Calculated properties

hexagonal Cd₃Ru₂Y in P6/mmm, hexagonal, at 20 GPa | hybrid DFT (HSE06) | calculated band gap E_g: 0.0 eV